Simulation summary

LDA run on ordered Sn0.5Si0.125Ge0.375O2 [Imm2] finished: hole eff. mass (directional harmonic avg.) = 1.547 m_e